Task: estimate the DFT-r2SCAN result for Y2AlO4 (space group I4/mmm, tetragonal).
Answer: modulus of rigidity (G) 102.5 GPa and tensile modulus 260 GPa

Task: estimate the DFT (LDA) result for manganese disulphide (space group Pa-3, cubic).
Answer: bulk modulus B 176 GPa
In experiments on MnS2 (hauerite, Pa-3), the bulk modulus is 76 GPa (powder, isothermal, static compression).

Task: estimate the r2SCAN+rVV10 result for SiCO4 (space group C2, monoclinic).
Answer: calculated Eg^dir 6.24 eV

Q: What does DFT-r2SCAN give for Nb3Mn2Pd (space group I4_1/amd, tetragonal)?
A: The modulus of rigidity (G) is 26 GPa and the tensile modulus is 73 GPa.

Task: estimate the r2SCAN+rVV10 result for Ac3MgAgAs4 (space group R3m, rhombohedral).
Answer: mean atomic volume 28.6 Å³ per atom

Task: estimate the r2SCAN+rVV10 result for Y4TiF16 (space group P-1).
Answer: modulus of rigidity (G) 20 GPa and tensile modulus 51 GPa

Q: What does r2SCAN+rVV10 give for FeScSe3 (space group P2_1/m, monoclinic)?
A: The site magnetic moment (max.) is 3.36 Bohr magnetons, the saturation magnetic polarisation Js is 0.00 T and the min(E_non-FM) − EFM is -350 meV per magnetic atom.

Q: What does DFT-r2SCAN give for Ca5Zr3Ge6SiTeO28 (space group P1, triclinic)?
A: The clamped-ion permittivity ε∞ computed with the r2SCAN functional is 4.05.